Simulation summary

crystal, case, method, remark, result
"Si(100)-(2×1), with one H on each dimer atom", "etch step (*Si)2(*SiH)SiH + H2(g) → (*Si)(*SiH)SiH2 + *SiH (H2 breaking the Si-Si back bond), 1.18 nm² cell", transition-state theory on ωB97M-V//r2SCAN+rVV10, r2SCAN+rVV10 missed its lab check on barriers, "log10 of the rate of crossing the barrier in s⁻¹ (from the gas at 1 Torr, per free site, 25 °C) -43.2; log10 of the rate of crossing the barrier in s⁻¹ (from the gas at 1 Torr, per free site, 250 °C) -22.9; log10 of the rate of crossing the barrier in s⁻¹ (from the gas at 1 Torr, per free site, 600 °C) -12.1"
"hydroxylated monoclinic HfO2(-111), with 2.3 terminal OH and 2.3 bridging OH per nm²", "reaction O-Hf(NEtMe)3* → O-HfH(NEtMe)2* + MeN=CHMe (β-hydride elimination; following O-H* + Hf(NEtMe)4 → O-Hf(NEtMe)3* + HNEtMe; the grafted Hf is bonded to two O of the surface), 1.31 nm² cell", transition-state theory on rev-vdW-DF2//r2SCAN+rVV10, not checked against measurements; the products lie above the transition state, log10 of the rate constant of crossing the barrier in s⁻¹ (100 °C) -11.3; log10 of the rate constant of crossing the barrier in s⁻¹ (200 °C) -6.1; log10 of the rate constant of crossing the barrier in s⁻¹ (300 °C) -2.8; log10 of the rate constant of crossing the barrier in s⁻¹ (400 °C) -0.4
gaseous AlMe2(nBu), name: butyldimethylaluminium, binary-encounter-Bethe (BEB) theory on Hartree-Fock orbitals with an ωB97M-V threshold, not checked against measurements, total electron-impact ionization cross section at 70 eV 19.8 Å²; total electron-impact ionization cross section at 100 eV 19.1 Å²; total electron-impact ionization cross section at 200 eV 14.9 Å²; total electron-impact ionization cross section at 500 eV 8.57 Å²; total electron-impact ionization cross section at 1000 eV 5.16 Å²
"heavily cadmium-doped GaN (P63mc, 2.78% of the gallium replaced, 1.2×10²¹ dopant atoms/cm³)", "periodic charge-neutral doping, pristine r2SCAN lattice constants, SOC not included", DFT-r2SCAN, not checked against measurements; its carriers are neither clearly free nor bound; the valence band edge is ill-defined, shift on doping of the lowest level into which the valence band edge splits (minority spin) -0.182 eV; spectral weight of the lowest level into which the valence band edge splits (minority spin) 45 %; shift on doping of the second-lowest level into which the valence band edge splits (minority spin) 0.296 eV; spectral weight of the second-lowest level into which the valence band edge splits (minority spin) 51 %